{"formula": "Mg2CrMoO8", "sg": "Amm2", "xc": "HSEsol", "calculated band gap [eV]": 3.96}
{"formula": "SnSi4C5", "sg": "R3m", "xc": "GGA-PBE", "energy of formation [eV per atom]": 0.05}